Calculated properties

[PBEsol] Ba2ZrGeO6 (Fm-3m) (remark: without LO-TO splitting): highest zone-center phonon frequency = 748 cm-1